{"compound": "LaAgPt2Al2", "space_group": "Cccm", "method": "rSCAN", "remark": "doubtful: it includes the strain energy of another functional's geometry", "enthalpy of mixing ΔH_mix from the P6/mmm end members LaAg3Al2 and LaPt3Al2 [meV per atom]": 23.53}